According to DD-RSH-CAM, antimony at the magnesium position (SbMg) in MgZn3Se4 in P-43m (ordered phase of the alloy) has a distance from the Sb atom to its nearest neighbour, Se (charge +3) of 2.52 Å, a displacement of the Sb atom from the lattice site (charge +3) of 0.01 Å, a distance from the Sb atom to its nearest neighbour, Se (charge +2) of 2.63 Å, a displacement of the Sb atom from the lattice site (charge +2) of 0.00 Å, a distance from the Sb atom to its nearest neighbour, Se (charge +1) of 2.73 Å and a displacement of the Sb atom from the lattice site (charge +1) of 0.00 Å. According to HSE, antimony at the magnesium position (SbMg) in MgZn7Se8 in F-43m (ordered phase of the alloy) has a distance from the Sb atom to its nearest neighbour, Se (charge 0) of 2.70 Å and a displacement of the Sb atom from the lattice site (charge 0) of 0.87 Å.